According to r2SCAN, from the Fermi surface, TiNb4In (Cmmm) has a mean intraband plasma frequency of 4.06 eV.
According to r2SCAN+rVV10, from the Fermi surface, Pt2InTe3 (P-3m1) has a mean intraband plasma frequency of 3.00 eV.